Calculated properties

We ran SevenNet-0 (machine-learned potential) on KBiHf2O6 [Pmm2] (under uniaxial strain of -3% in the [010] direction) and found that its E_strain is 7.317 meV atom⁻¹ and its uniaxial stress (+ tensile, − compressive) is -5.420 GPa. We ran DFT (PBEsol) on antifluorite sodium selenide (under biaxial strain of +1% in the (110) plane) and found that its minimum optical phonon frequency ω_min at the Γ point (imaginary modes negative) is 152.9 1/cm, its orientationally averaged electronic relative permittivity ε_r,∞ is 3.973 and its isotropically averaged refractive index n(λ → ∞) is 1.993. We ran DFT (PBEsol) on molybdenum monoarsenide (MoAs) [P63/mmc] and found that its enthalpy of formation is -0.2 eV/atom. When a two-dimensional crystal of VWS2Se2 (cell parameters taken from NbWS2Se2) is calculated with MS2 (remark: doubtful), the work function φ is 5.5 eV. When ZrMoTe4 [P-6m2] is calculated with DFT (PBEsol) (remark: doubtful: it includes the strain energy of another functional's geometry), the enthalpy of formation is -0.5 eV/atom. When ordered Sn0.25Ge0.25Si0.5O2 [Imm2] (under biaxial strain of +2.4% in the (100) plane) is calculated with DFT (PBEsol), the V/N is 10 Å³ per atom. When GaAlO3 [R3c] (under biaxial strain of -0.8% in the (0001) plane) is calculated with DFT (PBE), the CBM effective mass is 0.33 m₀. When Cu2GaScO4 [P-3m1] is calculated with vdW-DF-cx, the calculated direct band gap is 1.494 eV. When SrTiO3 [R3m] is calculated with B3LYP, the calculated electronic band gap is 3.8 eV. Measurements on SrTiO3 (cubic perovskite) find a band gap of 3.3 eV (stated as direct at zone centre). When KCr3O8 [C2/m] (spins ferromagnetic) is calculated with LDA+U, the net spin moment is 0.2 Bohr magnetons per atom. When W2Co3Ni3 [Pmmm] is calculated with PET-OMat-S (machine-learned potential), the G_H is 100.7 GPa and the modulus of elasticity (Hill average) is 266.1 GPa. When AlB2-type scandium diboride [P6/mmm] (under uniaxial strain of -0.5% in the [1-100] direction) is calculated with MACE-MPA-0 (machine-learned potential), the minimum optical phonon frequency ω_min at the Γ point (imaginary modes negative) is 373.8 1/cm.